[PBE0-D3(BJ)/SMD//B3LYP-D4] solution-phase process Si(CH₃)₃(NHSi(NH₂)₃) + H₂O → Si(CH₃)₃(NH₂) + Si(OH)(NH₂)₃ (solvent: water), undissociated molecules at 1 mol/L in pure water, no explicit solvent (remark: checked against only a few measurements): reaction Gibbs energy ΔrG at 25 °C = -38.6 kJ mol⁻¹
[LC-ωPBE-D3(BJ)/SMD//B3LYP-D4] aqueous reaction H3PO4 + Sn(OH)3(OSi(OH)3) → Si(OH)3(OP(O)(OH)2) + Sn(OH)4, undissociated molecules at 1 mol/L in pure water, no explicit solvent (remark: checked against only a few measurements): reaction Gibbs energy ΔrG at 25 °C = 1.0 kJ mol⁻¹
[ωB97M-V/C-PCM//B3LYP-D4] reaction HBr + Ga(OH)₂(OGa(OH)₂(H₂O))(H₂O) → GaBr(OH)₂(H₂O) + Ga(OH)₃(H₂O) in water, undissociated molecules at 1 mol/L in pure water, no explicit solvent (remark: checked against only a few measurements): reaction Gibbs energy ΔrG at 25 °C = -24.1 kJ mol⁻¹
[DLPNO-CCSD(T)/CBS//B3LYP-D4 plus ωB97M-V/SMD solvation] aqueous-phase reaction between Cl₂ and Si(OH)(SiH₃)₃ forming SiCl(OH)(SiH₃)₂ and SiH₃Cl, undissociated molecules at 1 mol/L in pure water, no explicit solvent (remark: checked against only a few measurements): reaction Gibbs energy ΔrG at 25 °C = -374.9 kJ mol⁻¹
[DLPNO-CCSD(T)/CBS//B3LYP-D4 plus ωB97M-V/SMD solvation] aqueous-phase reaction between H₃PO₄ and SiH₂(OH)(SiH₃) forming H₂O and P(O)(OH)₂(OSiH₂SiH₃), undissociated molecules at 1 mol/L in pure water, no explicit solvent (remark: checked against only a few measurements): reaction Gibbs energy ΔrG at 25 °C = 0.8 kJ mol⁻¹
[ωB97M-V/SMD//B3LYP-D4] aqueous-phase reaction between Si(OH)(CH₃)(SiH₃)₂ and H₂O₂ forming Si(OH)(CH₃)(SiH₃)(OSiH₃) and H₂O, undissociated molecules at 1 mol/L in pure water, no explicit solvent (remark: checked against only a few measurements): reaction Gibbs energy ΔrG at 25 °C = -534.9 kJ mol⁻¹, electronic reaction energy = -551.5 kJ mol⁻¹
[DLPNO-CCSD(T)/CBS//B3LYP-D4 plus ωB97M-V/SMD solvation] aqueous reaction HOOCCOOH + Zn(OH)(OIn(OH)2(H2O))(H2O)2 → In(OH)2(OC(O)(C(O)(OH)))(H2O) + Zn(OH)2(H2O)2, undissociated molecules at 1 mol/L in pure water, no explicit solvent (remark: checked against only a few measurements): reaction Gibbs energy ΔrG at 25 °C = 14.4 kJ mol⁻¹
[LC-ωPBE-D3(BJ)/SMD//B3LYP-D4] aqueous-phase reaction between HF and Zr(OH)₃(NHZrF₃) forming ZrF₄ and Zr(OH)₃(NH₂), undissociated molecules at 1 mol/L in pure water, no explicit solvent (remark: checked against only a few measurements; the continuum hydrates HF too weakly): reaction Gibbs energy ΔrG at 25 °C = -112.2 kJ mol⁻¹
[PBE0-D3(BJ)/SMD//B3LYP-D4] formation of In(OH)₃(H₂O) and Sn(OH)₄ from H₂O and Sn(OH)₃(OIn(OH)₂(H₂O)) in an aqueous medium, undissociated molecules at 1 mol/L in pure water, no explicit solvent (remark: checked against only a few measurements): reaction Gibbs energy ΔrG at 25 °C = 1.1 kJ mol⁻¹
[PBE0-D3(BJ)/SMD//B3LYP-D4] the aqueous reaction H3PO4 + Si(OH)(NHSiH3)3 → SiH3(NH2) + Si(OH)(NHSiH3)2(OP(O)(OH)2), undissociated molecules at 1 mol/L in pure water, no explicit solvent (remark: checked against only a few measurements): reaction Gibbs energy ΔrG at 25 °C = -37.2 kJ mol⁻¹
[r2SCAN-D4/SMD//B3LYP-D4] formation of In(OH)₃(H₂O) and SnCl(OH)₃ from HCl and Sn(OH)₃(OIn(OH)₂(H₂O)) in an aqueous medium, undissociated molecules at 1 mol/L in pure water, no explicit solvent (remark: checked against only a few measurements): reaction Gibbs energy ΔrG at 25 °C = -53.0 kJ mol⁻¹
[ωB97M-V/SMD//B3LYP-D4] the aqueous reaction H2O2 + GeCl(OH)2(OGeH3) → GeCl(OH)2(OOH) + GeH3(OH), undissociated molecules at 1 mol/L in pure water, no explicit solvent (remark: checked against only a few measurements): reaction Gibbs energy ΔrG at 25 °C = 22.4 kJ mol⁻¹, electronic reaction energy = 26.3 kJ mol⁻¹
[DLPNO-CCSD(T)/CBS//B3LYP-D4 plus ωB97M-V/SMD solvation] formation of Ta(O)(OH)₂(NH₂) and Ta(O)F(OH)₂ from HF and Ta(O)(OH)₂(NHTa(O)(OH)₂) in an aqueous medium, undissociated molecules at 1 mol/L in pure water, no explicit solvent (remark: checked against only a few measurements; the continuum hydrates HF too weakly): reaction Gibbs energy ΔrG at 25 °C = -83.6 kJ mol⁻¹
[PBE0-D3(BJ)/SMD//B3LYP-D4] the aqueous reaction H2O2 + GeF3(OSiH3) → GeF3(OOH) + SiH3(OH), undissociated molecules at 1 mol/L in pure water, no explicit solvent (remark: checked against only a few measurements): reaction Gibbs energy ΔrG at 25 °C = 28.9 kJ mol⁻¹
[ωB97M-V/SMD//B3LYP-D4] aqueous-phase reaction between SiF(SiH₃)₃ and H₂O₂ forming SiF(SiH₃)₂(OSiH₃) and H₂O, undissociated molecules at 1 mol/L in pure water, no explicit solvent (remark: checked against only a few measurements): reaction Gibbs energy ΔrG at 25 °C = -517.8 kJ mol⁻¹, electronic reaction energy = -533.5 kJ mol⁻¹
[r2SCAN-D4/SMD//B3LYP-D4] aqueous-phase reaction between H₂O and Si(OH)₃(SiH₂OH) forming SiH₂(OH)₂ and SiH(OH)₃, undissociated molecules at 1 mol/L in pure water, no explicit solvent (remark: checked against only a few measurements): reaction Gibbs energy ΔrG at 25 °C = -127.8 kJ mol⁻¹
[ωB97M-V/C-PCM//B3LYP-D4] the aqueous reaction HCl + Sb(OH)2(OSb(OH)2) → SbCl(OH)2 + Sb(OH)3, undissociated molecules at 1 mol/L in pure water, no explicit solvent (remark: checked against only a few measurements): reaction Gibbs energy ΔrG at 25 °C = -37.4 kJ mol⁻¹
[DLPNO-CCSD(T)/CBS//B3LYP-D4 plus ωB97M-V/SMD solvation] aqueous reaction H2O + Zn(OH)(OZn(OH)(H2O)2)(H2O)2 → Zn(OH)2(H2O)2 + Zn(OH)2(H2O)2, undissociated molecules at 1 mol/L in pure water, no explicit solvent (remark: checked against only a few measurements): reaction Gibbs energy ΔrG at 25 °C = 42.8 kJ mol⁻¹
[ωB97M-V/C-PCM//B3LYP-D4] aqueous-phase process H₃PO₄ + Ge(OH)₃(NH₂) → NH₃ + P(O)(OH)₂(OGe(OH)₃), undissociated molecules at 1 mol/L in pure water, no explicit solvent (remark: checked against only a few measurements): reaction Gibbs energy ΔrG at 25 °C = -18.8 kJ mol⁻¹
[PBE0-D3(BJ)/SMD//B3LYP-D4] aqueous-phase reaction between Si(OH)₂(CH₃)(OSiH₃) and H₂O forming CH₄ and Si(OH)₃(OSiH₃), undissociated molecules at 1 mol/L in pure water, no explicit solvent (remark: checked against only a few measurements): reaction Gibbs energy ΔrG at 25 °C = -93.6 kJ mol⁻¹
[r2SCAN-D4/SMD//B3LYP-D4] aqueous-phase reaction between H₂O₂ and GeH₂F(GeH₃) forming H₂O and GeH₂F(OGeH₃), undissociated molecules at 1 mol/L in pure water, no explicit solvent (remark: checked against only a few measurements): reaction Gibbs energy ΔrG at 25 °C = -361.1 kJ mol⁻¹
[ωB97M-V/C-PCM//B3LYP-D4] aqueous-phase reaction between CH₃C(O)OOH and GeHF(GeH₃)₂ forming CH₃COOH and GeF(OH)(GeH₃)₂, undissociated molecules at 1 mol/L in pure water, no explicit solvent (remark: checked against only a few measurements): reaction Gibbs energy ΔrG at 25 °C = -370.1 kJ mol⁻¹
[r2SCAN-D4/SMD//B3LYP-D4] aqueous-phase reaction between H₂O and SiH₂(SiH₃)₂ forming SiH(OH)(SiH₃)₂ and H₂, undissociated molecules at 1 mol/L in pure water, no explicit solvent (remark: checked against only a few measurements): reaction Gibbs energy ΔrG at 25 °C = -45.9 kJ mol⁻¹
[ωB97M-V/C-PCM//B3LYP-D4] solution-phase reaction CH₃COOH + Si(OH)₃(NH₂) → Si(OH)₃(OC(O)(CH₃)) + NH₃ (solvent: water), undissociated molecules at 1 mol/L in pure water, no explicit solvent (remark: checked against only a few measurements): reaction Gibbs energy ΔrG at 25 °C = -26.8 kJ mol⁻¹